GGA-PBEsol gives AgAuICl [Cm] a hole mass (harmonic mean over directions) of 1.353 m_e, a shear modulus (Hill average) of 3.48 GPa, a Young's modulus (Hill average) of 9.45 GPa, a Poisson's ratio (Hill average) of 0.357 and a longitudinal speed of sound in a polycrystal of 1.629 km/s.